Q: What does r²SCAN+rVV10 give for potassium tetrabromozincate (K$_{2}$ZnBr$_{4}$) [No. 4]?
A: The C$_{11}$ is 23.3 GPa, the C$_{12}$ is 8.1 GPa, the C$_{13}$ is 11.5 GPa, the C$_{22}$ is 23.7 GPa, the C$_{23}$ is 8.7 GPa and the C$_{33}$ is 25.6 GPa.

Q: What does DFT (r2SCAN) give for SrLaRh$_{2}$In$_{4}$ intermetallic [No. 38]?
A: The C$_{44}$ is 18.3 GPa, the C$_{55}$ is 37.7 GPa and the C$_{66}$ is 59.4 GPa.

Q: What does r²SCAN+rVV10 give for tantalum palladium telluride (TaPdTe$_{5}$) [No. 63]?
A: The C$_{44}$ is 4.0 GPa, the C$_{55}$ is 37.1 GPa and the C$_{66}$ is 10.2 GPa.

Q: What does DFT (r2SCAN) give for Na2UTe2O10 [C2/m]?
A: The C$_{46}$ is -0.3 GPa.